First-principles data

Formula & Symmetry & System & Theory & Remark & Result \\
\hline
GeSiN2O & P2_1, #4 & - & PBEsol & - & shortest O–X distance (X in the first shell) 1.644 angstrom \\
potassium tantalum niobium oxide (K2TaNbO6) & Pm, #6 & - & PBEsol & - & shortest O–X distance (X in the first shell) 1.886 angstrom; maximum first-shell bond length around oxygen 2.120 angstrom \\
H4MnO2Br2 & C2/m, #12 & - & r²SCAN & not the ground state & shortest O–X distance (X in the first shell) 0.976 angstrom; maximum first-shell bond length around oxygen 0.976 angstrom \\
indium gallium aluminum oxide (In2GaAlO6) & Cm, #8 & - & PBE & - & shortest O–X distance (X in the first shell) 1.804 angstrom; maximum first-shell bond length around oxygen 2.207 angstrom \\
β-yttrium disilicate & - & - & r²SCAN & - & shortest O–X distance (X in the first shell) 1.623 angstrom; maximum first-shell bond length around oxygen 1.635 angstrom \\
K3TaNb2O9 & Cm & - & PBEsol & - & shortest O–X distance (X in the first shell) 1.892 angstrom; maximum first-shell bond length around oxygen 2.119 angstrom \\
lithium hydroxide & R3m, #160 & [0001] axis strained uniaxially by -4.5% & PBEsol & doubtful & shortest O–X distance (X in the first shell) 0.982 angstrom; maximum first-shell bond length around oxygen 0.982 angstrom \\
magnesium titanate & C2/m, #12 & - & r²SCAN & - & shortest O–X distance (X in the first shell) 1.757 angstrom; maximum first-shell bond length around oxygen 2.273 angstrom \\
monoclinic cadmium orthotellurate & - & - & PBEsol & - & shortest O–X distance (X in the first shell) 1.935 angstrom; maximum first-shell bond length around oxygen 1.965 angstrom \\
B-type scandium oxide & C2/m, #12 & - & PBEsol & - & shortest O–X distance (X in the first shell) 2.032 angstrom; maximum first-shell bond length around oxygen 2.505 angstrom \\
niobium pentoxide & P2_1/m, #11 & - & PBE+D3(BJ) & - & shortest O–X distance (X in the first shell) 1.717 angstrom; maximum first-shell bond length around oxygen 2.197 angstrom \\
indium aluminum oxide (InAl3O6) & Cm, #8 & - & PBE & - & shortest O–X distance (X in the first shell) 1.757 angstrom; maximum first-shell bond length around oxygen 2.203 angstrom \\
tungsten chromium oxide (WCrO6) & P2_1/m, #11 & - & rev-vdW-DF2 & - & shortest O–X distance (X in the first shell) 1.585 angstrom; maximum first-shell bond length around oxygen 2.086 angstrom \\
gallium aluminum oxide (GaAl3O6) & Cm, #8 & - & PBEsol & - & shortest O–X distance (X in the first shell) 1.763 angstrom; maximum first-shell bond length around oxygen 2.061 angstrom \\
baddeleyite (zirconia) & - & - & PBEsol & - & shortest O–X distance (X in the first shell) 2.050 angstrom; maximum first-shell bond length around oxygen 2.252 angstrom \\
cesium hydrogen sulfate & P2_1/c, #14 & - & PBE & - & shortest O–X distance (X in the first shell) 1.030 angstrom; maximum first-shell bond length around oxygen 1.550 angstrom \\